DFT results

crystal, case, theory, remark, pK_a at 25 °C
loss of H⁺ from the neutral complex [Ag(HSO4)(H2O)3] to give [Ag(SO4)(H2O)3]⁻ in water, "ligand, in any protonation state: sulfate", ωB97M-V/SMD//B3LYP-D4 with 12 explicit outer waters plus a DLPNO-CCSD(T) correction found without them, the same calculation in ωB97M-V/SMD missed its lab check; the method's mean absolute error on like measurements is 1.9 log units, 2.2
aqueous equilibrium [LaCl(H2O)7]²⁺ + H2O ⇌ [LaCl(OH)(H2O)7]⁺ + H⁺, -, ωB97M-V/C-PCM//B3LYP-D4 with no outer waters and a literature proton hydration energy, the same calculation in ωB97M-V/SMD missed its lab check, 6.2